Ta<sub>2</sub>Ag<sub>9</sub>Ni in P4/mmm; SevenNet-0 (machine-learned potential) (remark: doubtful: it relaxed to a cell whose proportions differ from the given one's by over 8%; without LO-TO splitting); top zone-centre optical mode 168 cm^-1
Ba<sub>4</sub>CuAgSi<sub>6</sub> in Fmm2; DFT-PBEsol; V/N 25.0 Å³ per atom
Ba2TiSnO6 in P4/mmm, P4/mmm order with 67% unlike pairs; DFT-HSE06; computed band gap 4.07 eV
TaNb3AsP3 in Cm, -1.5% biaxial strain in the (001) plane; PET-MAD-S 1.6 (machine-learned potential); strain energy E<sub>s</sub> 7.022 meV atom⁻¹; avg. in-plane stress (+ = tension) -4.557 GPa
Ga<sub>3</sub>BP<sub>4</sub> in Amm2; GFN1-xTB (tight binding) (remark: without LO-TO splitting); top zone-centre optical mode 493 cm^-1
CoVAl in I4mm, same cell size and shape as CoFeAl; DFT (LDA); density of states within about 0.2 eV of the Fermi energy 0.924 states/eV per atom; mean Fermi speed 2.524 10⁵ m/s
ZrTaHf<sub>6</sub> in Amm2; OFR2; V/N 21.3 Å³ per atom
YNi<sub>2</sub>P<sub>2</sub> in P4/nmm, same cell size and shape as YIr<sub>2</sub>P<sub>2</sub>; DFT-HSE06; density of states within about 0.2 eV of the Fermi energy 0.272 states/eV per atom